{"compound": "tetragonal BaPbMo2O8", "space_group": "No. 82", "method": "MACE-MPA-0 (machine-learned potential)", "lowest optical phonon at the zone centre (negative if imaginary) [cm⁻¹]": 12.48}